r²SCAN run on h-boron nitride (space group P6_3/mmc, hexagonal), Be–O complex (Be(B)–O(N)), at the measured lattice, charge 0, atom: B with 2 N at 1.42 to 1.43 Å and 1 O at 1.44 Å, 1.4 Å from the defect finished: QTAIM atomic charge of B in the ground state = 2.25 e, change in B Bader charge relative to the perfect crystal = 0.03 e